Computed values

A15 niobium-germanium was studied in MS-B86bl, where its mean density of states in a window of roughly ±0.4 eV centred on EF equals 1.081 states/eV per atom.
Within MACE-MPA-0 (machine-learned potential), HfW2N (space group P4/nmm) is found to have a formation energy from the elements of -0.80 eV/atom.
LaYAl2O6 (space group P4/mmm) (1 + 1 superlattice) was studied in hybrid DFT (HSE06), where its formation energy from the elements equals -3.44 eV/atom.
Hf3Ru2Ir (space group P4/mmm) was studied in SevenNet-0 (machine-learned potential), where its formation energy from the elements equals -0.83 eV/atom.
VMoWSi3C6 (space group P3m1) (2 + 2 superlattice) was studied in DFT (r2SCAN), where its mean density of states in a window of roughly ±0.4 eV centred on EF equals 0.404 states/eV per atom.
HfVS4 (space group P-3m1) was studied in r²SCAN+rVV10, where its mean density of states in a window of roughly ±0.4 eV centred on EF equals 0.394 states/eV per atom, its degree of spin polarisation around EF equals 85.79 % and its largest local magnetic moment (spin contribution) equals 1.327 μ_B.
SrO (strontium oxide) (space group P6_3/mmc) was studied in DFT (r2SCAN), where its elastic stiffness coefficient c44 equals 38.01 GPa, its Poisson's ratio (Hill) equals 0.271, its polycrystalline longitudinal elastic wave velocity vl equals 5.524 km/s, its transverse acoustic velocity vT in polycrystalline form equals 3.098 km/s and its Debye temperature from elastic constants equals 399.8 K. Measurements on SrO (cubic, Fm-3m) find a Poisson's ratio of 0.21 (polycrystal, 293 K). Measurements on SrO (rock salt, Fm-3m) find a longitudinal speed of sound of 5.817 km/s (single crystal, 298 K, Hill average from single-crystal constants, ultrasonic pulse), a transverse speed of sound of 3.43 km/s (single crystal, 300 K, Hill average from single-crystal constants, ultrasonic pulse) and a Debye temperature of 437.8 K (298 K, from elastic constants, Hill average of single-crystal elastic constants, ultrasonic pulse).
Ni6MnBi (space group Fm-3m) (1 + 1 superlattice) was studied in DFT (PBEsol), where its volume equals 12.1 Å3/atom.